Calculated properties

Calculations on Ni4CuPbCa9LiSi8O32 (P1) with DFT (r2SCAN) yield a modulus of rigidity (G) of 44 GPa and a Young modulus of 114 GPa.
Calculations on RbSc3Ta2Te2O16 (P2/c) with DFT (r2SCAN) yield a modulus of rigidity (G) of 51 GPa and a Young modulus of 134 GPa.
With r2SCAN+rVV10, we obtain for Ge5O25As6 (R-3) a modulus of rigidity (G) of 44 GPa and a Young modulus of 107 GPa.
Calculations on ZnPt5Se (P4/mmm) with DFT (r2SCAN) yield a modulus of rigidity (G) of 49 GPa and a Young modulus of 136 GPa.